Within r2SCAN+U, Ni$_{9}$ZnO$_{10}$ (space group P$\bar{1}$) is found to have an electron effective mass of 0.38 mₑ.